| crystal | case | functional | remark | coverage-induced change in adsorption energy from the clean surface (positive if weaker) [eV] |
|---|---|---|---|---|
| HCHO adsorbed on a Ru(0001) slab already carrying 3.1 Me-amd per nm² | 1.59 nm² cell, Me-amd: N,N'-dimethylacetamidinate | r2SCAN+rVV10//rev-vdW-DF2 | the same calculation in rev-vdW-DF2 missed its lab check on clean surfaces; the clean surface's cell may differ in width | 0.17 |